## 4H-SiC (space group P63mc), As on Si's site next to interstitial O, in its lowest form at each charge
DFT-r2SCAN results
remark: not checked against measurements
minimum principal component of the elastic dipole tensor, charge state +1, Fermi level at the valence band maximum (positive for expansion): 7.1 eV
P2 (principal elastic dipole components ordered P1 ≤ P2 ≤ P3, positive = expansive), q = +1, EF = E_VBM: 12.5 eV
maximum eigenvalue of the elastic dipole tensor Pij for q = +1 and EF = E_VBM (positive = expansive): 32.4 eV

## MgO (space group Fm-3m), F on O's site next to a vacancy of O, in the lowest form on its migration path
DFT-r2SCAN results
remark: a rival form or path lies close; a doubtful electronic state; not checked against measurements
minimum principal component of the elastic dipole tensor, charge state +1, Fermi level at the valence band maximum (positive for expansion): 4.2 eV
P2 (principal elastic dipole components ordered P1 ≤ P2 ≤ P3, positive = expansive), q = +1, EF = E_VBM: 4.5 eV
maximum eigenvalue of the elastic dipole tensor Pij for q = +1 and EF = E_VBM (positive = expansive): 4.9 eV

## monoclinic HfO2 (space group P21/c), N on O's site, in its lowest form at each charge
DD-r2SCAN results
remark: not checked against measurements
minimum principal component of the elastic dipole tensor, charge state -1, Fermi level at the valence band maximum (positive for expansion): 1.4 eV
P2 (principal elastic dipole components ordered P1 ≤ P2 ≤ P3, positive = expansive), q = -1, EF = E_VBM: 2.5 eV
maximum eigenvalue of the elastic dipole tensor Pij for q = -1 and EF = E_VBM (positive = expansive): 6.9 eV

## sapphire (Al2O3), aluminum vacancy neighboring nitrogen replacing oxygen, lowest-energy configuration for each charge state
DFT-HSE06 results
remark: the supercell may bias an open shell's anisotropy; not checked against measurements
minimum principal component of the elastic dipole tensor, charge state -1, Fermi level at the valence band maximum (positive for expansion): -3.2 eV
P2 (principal elastic dipole components ordered P1 ≤ P2 ≤ P3, positive = expansive), q = -1, EF = E_VBM: 7.4 eV
maximum eigenvalue of the elastic dipole tensor Pij for q = -1 and EF = E_VBM (positive = expansive): 16.1 eV

## alpha-quartz SiO2, iridium replacing silicon, lowest-energy configuration for each charge state
DFT-r2SCAN results
remark: the supercell may bias an open shell's anisotropy; not checked against measurements
minimum principal component of the elastic dipole tensor for q = 0 (positive = expansive): 1.6 eV
median of the three elastic dipole tensor eigenvalues for the defect with charge 0 (positive when the crystal tends to expand): 8.0 eV
elastic dipole tensor, max. principal value (q = 0, > 0 for expansion): 17.2 eV

## wurtzite GaN (space group No. 186), cobalt replacing gallium, lowest-energy configuration for each charge state
DFT-HSE06 results
remark: not checked against measurements
minimum principal component of the elastic dipole tensor, charge state +1, Fermi level at the valence band maximum (positive for expansion): -1.8 eV
P2 (principal elastic dipole components ordered P1 ≤ P2 ≤ P3, positive = expansive), q = +1, EF = E_VBM: 0.7 eV
maximum eigenvalue of the elastic dipole tensor Pij for q = +1 and EF = E_VBM (positive = expansive): 0.7 eV

## monoclinic ZrO2 (space group No. 14), gallium interstitial defect, ground-state configuration along the migration path
DFT-PBEsol results
remark: a rival form or path lies close; not checked against measurements
minimum principal component of the elastic dipole tensor, charge state +3, Fermi level at the valence band maximum (positive for expansion): -1.4 eV
P2 (principal elastic dipole components ordered P1 ≤ P2 ≤ P3, positive = expansive), q = +3, EF = E_VBM: 9.4 eV
maximum eigenvalue of the elastic dipole tensor Pij for q = +3 and EF = E_VBM (positive = expansive): 19.4 eV

## beta-Si3N4 (space group No. 176), platinum replacing silicon, lowest-energy configuration for each charge state
DD-r2SCAN results
remark: the supercell may bias an open shell's anisotropy; not checked against measurements
minimum principal component of the elastic dipole tensor, charge state +1, Fermi level at the valence band maximum (positive for expansion): 0.1 eV
P2 (principal elastic dipole components ordered P1 ≤ P2 ≤ P3, positive = expansive), q = +1, EF = E_VBM: 9.9 eV
maximum eigenvalue of the elastic dipole tensor Pij for q = +1 and EF = E_VBM (positive = expansive): 18.9 eV

## InGaZnO4 (space group P2/m), Re on Ga's site, with its cations ordered, in its lowest form at each charge
DFT-HSE06 results
remark: the supercell may bias an open shell's anisotropy; not checked against measurements
minimum principal component of the elastic dipole tensor, charge state +3, Fermi level at the valence band maximum (positive for expansion): 9.3 eV
P2 (principal elastic dipole components ordered P1 ≤ P2 ≤ P3, positive = expansive), q = +3, EF = E_VBM: 13.2 eV
maximum eigenvalue of the elastic dipole tensor Pij for q = +3 and EF = E_VBM (positive = expansive): 23.1 eV

## diamond cubic Si (space group Fd-3m), interstitial Cl, in the lowest form on its migration path
DFT-r2SCAN results
remark: this method missed its lab check
minimum principal component of the elastic dipole tensor, charge state +1, Fermi level at the valence band maximum (positive for expansion): 5.0 eV
P2 (principal elastic dipole components ordered P1 ≤ P2 ≤ P3, positive = expansive), q = +1, EF = E_VBM: 6.4 eV
maximum eigenvalue of the elastic dipole tensor Pij for q = +1 and EF = E_VBM (positive = expansive): 26.9 eV

## C (space group No. 227), oxygen at a substitutional site neighboring arsenic at a substitutional site, lowest-energy configuration for each charge state
DFT-r2SCAN results
remark: the pair may not be bound
minimum principal component of the elastic dipole tensor, charge state +2, Fermi level at the valence band maximum (positive for expansion): 24.0 eV
P2 (principal elastic dipole components ordered P1 ≤ P2 ≤ P3, positive = expansive), q = +2, EF = E_VBM: 36.2 eV
maximum eigenvalue of the elastic dipole tensor Pij for q = +2 and EF = E_VBM (positive = expansive): 55.1 eV

## wurtzite AlN (space group No. 186), ruthenium replacing aluminum, lowest-energy configuration for each charge state
DD-r2SCAN results
remark: the spin is unsure; not checked against measurements
minimum principal component of the elastic dipole tensor, charge state -1, Fermi level at the valence band maximum (positive for expansion): -3.9 eV
P2 (principal elastic dipole components ordered P1 ≤ P2 ≤ P3, positive = expansive), q = -1, EF = E_VBM: 17.5 eV
maximum eigenvalue of the elastic dipole tensor Pij for q = -1 and EF = E_VBM (positive = expansive): 17.5 eV